With r2SCAN+rVV10, we obtain for the etch step (*N)SiF3 + COF2(g) → *N(COF) + SiF4(g) (COF2 breaking the last Si-N back bond; once the site has reacted with 2 HF) on (0001) surface of β-Si3N4 terminated by F (6.0 nm⁻²) and NH (6.0 nm⁻²) (1.50 nm² cell) an interatomic distance between the newly bonded N and C atoms in the product of 1.37 Å.